Simulation summary

Ba(OH)2·H2O (Pmc21) was studied in r2SCAN+rVV10, where its nearest neighbours (O–H) equals 0.97 Å and its nearest neighbours (Ba–O) equals 2.78 Å.